formula & symmetry & system & functional & remark & result \\
\hline
La$_{3}$Li$_{2}$Sn$_{2}$ & No. 71 & - & AM05 & - & mean density of states in a window of roughly ±0.2 eV centred on E$_{F}$ 1.020 states/eV per atom \\
CoGe$_{2}$Ni$_{2}$W & No. 99 & - & PBEsol & - & mean density of states in a window of roughly ±0.2 eV centred on E$_{F}$ 1.081 states/eV per atom; spin polarization around the Fermi energy -25.13 %; highest spin moment of any atom 0.532 μ_B \\
Co$_{2}$Fe$_{3}$ & No. 139 & - & WC & - & mean density of states in a window of roughly ±0.2 eV centred on E$_{F}$ 0.766 states/eV per atom; spin polarization around the Fermi energy -47.59 %; highest spin moment of any atom 2.583 μ_B \\
InNTi$_{2}$ MAX phase & - & uniaxial strain ε = -0.8% along [1-100] & PBEsol & - & mean density of states in a window of roughly ±0.2 eV centred on E$_{F}$ 0.542 states/eV per atom; energy relative to the unstrained structure 0.584 meV/atom; uniaxial normal stress (compression negative) -1.731 GPa \\
YNiCuZn & R3m & +2% uniaxial strain along [11-20], other dimensions held & optB88-vdW & - & mean density of states in a window of roughly ±0.2 eV centred on E$_{F}$ 0.574 states/eV per atom; average band velocity magnitude at E$_{F}$ 5.052 10⁵ m/s \\
NiPb$_{3}$Sr & No. 107 & - & WC & - & mean density of states in a window of roughly ±0.2 eV centred on E$_{F}$ 0.417 states/eV per atom \\
Sc3Zr2Co2 & C2/m & - & BEEF-vdW & - & mean density of states in a window of roughly ±0.2 eV centred on E$_{F}$ 1.103 states/eV per atom \\
HgPb$_{4}$Te$_{5}$ & No. 139 & - & TM & doubtful: the average over energy may be far from the value at the Fermi level itself, and can even change the other way & mean density of states in a window of roughly ±0.2 eV centred on E$_{F}$ 0.162 states/eV per atom \\
C$_{2}$N$_{3}$Ti$_{4}$V & No. 160 & - & AM05 & - & mean density of states in a window of roughly ±0.2 eV centred on E$_{F}$ 0.338 states/eV per atom \\
Pd$_{8}$Te & No. 139 & uniaxial strain ε = +2.25% along [110] & PBEsol & - & mean density of states in a window of roughly ±0.2 eV centred on E$_{F}$ 1.030 states/eV per atom; energy relative to the unstrained structure 1.023 meV/atom; uniaxial normal stress (compression negative) 1.194 GPa \\
LaRu$_{2}$Si & No. 63 & at p = 16 GPa & optPBE-vdW & - & mean density of states in a window of roughly ±0.2 eV centred on E$_{F}$ 0.676 states/eV per atom \\
Ru$_{2}$TaTi & No. 51 & (010) plane strained biaxially by +0.5% & OFR2 & - & mean density of states in a window of roughly ±0.2 eV centred on E$_{F}$ 0.621 states/eV per atom \\
nickelous oxide & - & 2D sheet, at the lattice parameters of SnO & WC & doubtful & mean density of states in a window of roughly ±0.2 eV centred on E$_{F}$ 0.692 states/eV per atom; spin polarization around the Fermi energy -38.59 %; highest spin moment of any atom 0.859 μ_B \\
CuPbSc & No. 189 & (10-10) plane strained biaxially by +0.8% & TASK & - & mean density of states in a window of roughly ±0.2 eV centred on E$_{F}$ 0.165 states/eV per atom \\
ClF$_{3}$Ta & No. 221 & at the lattice parameters of VF$_{3}$Cl & r2SCAN & doubtful & mean density of states in a window of roughly ±0.2 eV centred on E$_{F}$ 0.321 states/eV per atom \\
AsCaCuF & No. 129 & - & r2SCAN & doubtful & mean density of states in a window of roughly ±0.2 eV centred on E$_{F}$ 0.350 states/eV per atom \\